## Ca2NiPd (Fm-3m)
hybrid DFT (HSE06) results
remark: doubtful: a missing or small moment may come from starting with too little spin, or none
lowest optical-branch frequency at the BZ center (negative for an imaginary mode): 73.25 cm^-1

## WTi4C5 (P-6m2)
optB86b-vdW results
volume: 10.6 Å³ per atom

## orthorhombic HfTi2PtAu2Al3 (Amm2)
DFT (r2SCAN) results
intrinsic resistivity at 300 K: 62.9 uOhm cm

## tetragonal Sr2MnO2Cl2 (I4/mmm), uniaxial strain ε = +0.8% along [001]
PET-OMat-S (machine-learned potential) results
remark: without LO-TO splitting
ω_max(Γ): 502 cm^-1

## tetragonal BaMg4Ga2Al (P4/mmm)
PET-OMAD-S (machine-learned potential) results
bulk modulus B: 37 GPa

## cubic SrCd (Pm-3m)
DFT (PBEsol) results
remark: without LO-TO splitting
ω_max(Γ): 107 cm^-1

## tetragonal CaAgIn5 (P4/mmm)
DFT (PBEsol) results
intrinsic resistivity at 300 K: 17.4 uOhm cm

## orthorhombic Tl2O2ClI (Pmm2)
DFT (LDA) results
volume: 22.7 Å³ per atom